Calculations on Sc3MoO7 (C222_1) with r2SCAN+U yield an electron effective mass of 1.30 electron masses. With r2SCAN+U, we obtain for Li7Co5O12 (P-1) an electron effective mass of 12.00 electron masses. With DFT (r2SCAN), we obtain for PbZnTi2O6 (C2/c) an electron effective mass of 2.80 electron masses. Calculations on SrPmAl3O7 (Cmm2) with DFT (r2SCAN) yield an electron effective mass of 0.49 electron masses. With DFT (r2SCAN), we obtain for Ga2SiO4F2 (Pnma) an electron effective mass of 0.41 electron masses. Calculations on Cs2RbBi2Br9 (P321) with r2SCAN+rVV10 yield an electron effective mass of 0.47 electron masses. Calculations on barium disulfide (BaS2) (I4/mcm) with r2SCAN+rVV10 yield an electron effective mass of 0.64 electron masses. Calculations on C26H30O10 (P-1) with r2SCAN+rVV10 yield an electron effective mass of 5.90 electron masses. Calculations on NaFe(SeO4)2 (C2/m) with r2SCAN+U yield an electron effective mass of 9.50 electron masses. Calculations on K2Ca4Si8O21 (P-1) with DFT (r2SCAN) yield an electron effective mass of 0.50 electron masses. With r2SCAN+U, we obtain for KAlVF6 (Imma) an electron effective mass of 0.60 electron masses. Calculations on Zn3Mn3(AsO4)4 (P2_1/c) with r2SCAN+U yield an electron effective mass of 0.39 electron masses.